Simulation summary

r2SCAN+rVV10 predicts that Nb9Pd (Cmmm) has a mass density of 8.94 g/cm³, a ΔE vs. competing phases of 16 meV atom⁻¹, a cohesive energy per atom of 6.60 eV per atom and an electronic density of states at the Fermi level N(E_F) of 1.12 per eV per atom.